Simulation summary

compound	system	functional	remark	Ga 1s XPS binding energy shift (initial-state approximation) referenced to the mean of all Ga sites in the defect-free film [eV]	ΔEB(Ga 1s, initial state) with respect to the same site in the defect-free cell [eV]
amorphous Ga-Zn-O with Ga:Zn = 5:1	Ga atom (bonded to 4 O; 2.93 Å from the defect) at an O vacancy holding one H (charge -1; as H on metal; the missing O was bonded to 3 Ga; nearest metals Ga at 1.9 Å, Ga at 2.0 Å, Ga at 2.5 Å, Ga at 2.9 Å and Zn at 3.0 Å)	DFT (r2SCAN)	not checked against measurements; a learned potential made the glass; metals trap two of the electrons; includes a lasting rearrangement of the glass; without the cell's charged background, about 0.2 eV higher per unit of positive charge; with the core hole its sign may differ	0.04	-0.12